First-principles data

La2Rh2Au (110) (Cmmm), 3.8 Å film / r2SCAN+SOC / work function Φ 2.67 eV
RhPt2Zn3 (P4/mmm), (110) surface, 10.7 Å film / BEEF-vdW / work function Φ 5.10 eV
Ni3Au2CuSn6 (10-10) (P-3m1), 7.0 Å film / DFT (PBEsol) / work function Φ 4.25 eV
Ni8Ga2Sb, film, in (001) orientation,, about 11 Å thick (on the ordered crystal's own axes) / DFT (PBEsol) / work function Φ 4.64 eV
ZrVSe4 (001) (P21), 13.1 Å film / r2SCAN meta-GGA / work function Φ 4.78 eV
ErCu2Si2 (I4/mmm), (100) surface, 3.9 Å film / SOGGA / work function Φ 4.01 eV
SrPdP (11-20) (P63/mmc), 8.2 Å film / BLYP / work function Φ 3.30 eV
MgPtAs (F-43m), (110) surface, 10.7 Å film / r2SCAN meta-GGA / work function Φ 4.34 eV
LaPd2SbP (100) (P4/nmm), 8.9 Å film / DFT-LDA / work function Φ 4.37 eV
ScInAl, film, in (11-20) orientation,, about 14 Å thick, with Ga for the outermost Al / HISS / work function Φ 4.28 eV
LaAg2Zn (11-20) (R-3m), 11.4 Å film / EV93 / work function Φ 3.07 eV
WTaAs3 (C2/m), (100) surface, 16.6 Å film / DFT (PBEsol) / work function Φ 4.97 eV